Simulation summary

Crystal; System; Method; Remark; Quadrupole coupling C_Q of ²H [MHz]; Field-gradient asymmetry η
amorphous Ga2O3; "H atom (of a hydroxyl; nearest O at 0.983 and 1.81 Å; its O has Ga at 1.87 Å (which has 4 O), Ga at 1.98 Å (5 O)) at interstitial H (charge +1; as a hydroxyl; nearest metals Ga at 2.4 Å, Ga at 2.5 Å, Ga at 2.8 Å, Ga at 3.0 Å and Ga at 3.1 Å)"; r²SCAN; "such values missed their lab check, which had only other elements; a learned potential made the glass; includes a lasting rearrangement of the glass"; 0.238; 0.07
amorphous In-Zn mixed oxide with a molar In-to-Zn ratio of 2:1; "H atom (of a hydroxyl; nearest O at 0.976 and 2.01 Å; its O has Zn at 1.98 Å (which has 5 O), Zn at 2.19 Å (5 O), In at 2.28 Å (4 O)) at interstitial H (charge -1; as a hydroxyl; nearest metals Zn at 2.5 Å, Zn at 2.7 Å, In at 2.7 Å, In at 3.0 Å and In at 3.0 Å)"; r²SCAN; "such values missed their lab check, which had only other elements; a learned potential made the glass; the structure isn't a minimum in HSE06; it may ionize in a larger cell; metals trap two of the electrons, and in HSE06 such forms are almost never as stable as charge +1; includes a lasting rearrangement of the glass"; 0.260; 0.01
amorphous mixed oxide of indium, gallium and zinc in the atomic proportions 2:3:1; "H atom (neighbours In at 1.72 Å (which has 5 O); nearest O at 2.59 and 2.60 Å) at interstitial H (charge -1; as H on metal; nearest metals In at 1.7 Å, In at 3.0 Å, Ga at 3.1 Å, Ga at 3.3 Å and Ga at 3.6 Å)"; r²SCAN; "such values missed their lab check, which had only other elements; a learned potential made the glass; usually not the lowest form at this charge"; 0.060; 0.08
amorphous mixed oxide of indium, gallium and zinc in the atomic proportions 2:1:1; "H atom (neighbours Zn at 1.61 Å (which has 3 O), Zn at 2.12 Å (5 O), In at 2.26 Å (5 O); nearest O at 2.52 and 2.61 Å) at an O vacancy with one H 2.1 Å away (charge -1; as H on metal; the missing O was bonded to 2 Ga and 1 Zn; the metals nearest to the vacant site are Ga at 1.6 Å, Zn at 1.9 Å, Ga at 1.9 Å, Ga at 2.7 Å and Zn at 3.4 Å)"; r²SCAN; "such values missed their lab check, which had only other elements; a learned potential made the glass; it may ionize in a larger cell; metals trap two of the electrons, and in HSE06 such forms are almost never as stable as charge +1"; 0.046; 0.43